* non-crystalline InGaZnO4 formed by cooling at 3 kelvin per picosecond, In atom (with a share of the trapped electrons; neighbours O at 2.16, 2.26 and 2.43 Å; nearest metal Zn at 2.92 Å; 3.52 Å from the defect) at interstitial H (charge -1; as a hydroxyl; nearest metals Ga at 2.4 Å, In at 2.7 Å, Ga at 2.7 Å, In at 2.9 Å and Ga at 3.2 Å): r2SCAN meta-GGA (remark: a learned potential made the glass; it may ionize in a larger cell; metals trap two of the electrons, and in HSE06 such forms are almost never as stable as charge +1) Δn_s in the atomic sphere relative to the same atom without the defect 0.30